Simulation summary

[LAK ΔSCF on r2SCAN geometries] a-InGaZnO4 obtained at a quenching rate of 270 K ps⁻¹, O atom (neighbours Zn at 1.84 Å (which has 3 O), In at 2.09 Å (6 O), In at 2.11 Å (6 O); 3.0 Å from the defect) at an O vacancy (charge 0; the missing O was bonded to 1 In, 1 Ga and 2 Zn; nearest metals Ga at 1.7 Å, In at 1.8 Å, Zn at 2.5 Å, Zn at 2.6 Å and Ga at 3.4 Å) (remark: not checked against measurements; a learned potential made the glass): core-level O 1s binding-energy shift (relative to its element's mean in the defect-free film) = -0.69 eV